Simulation summary

With r2SCAN+SOC, we obtain for Ag2SiSe3 (Cc) a undoped carriers of each sign (900 K) of 9.1e+15 per cm³.